Calculated properties

r2SCAN+rVV10 predicts that bilayer Nb2CuSe4 (remark: this method failed a lab check: work of separation) has a work of adhesion of 0.401 J/m^2.